Calculated properties

With r2SCAN+rVV10, we obtain for a free-standing (010) slab of polar orthorhombic (Pca21) HfO₂ with 6 cation layers (unpassivated surfaces, 1×2 lateral cell, c as the polar axis) (remark: not checked against measurements; the k-mesh can miss a band edge) an electron affinity (from the bulk band edge, mean of both faces) of 2.85 eV.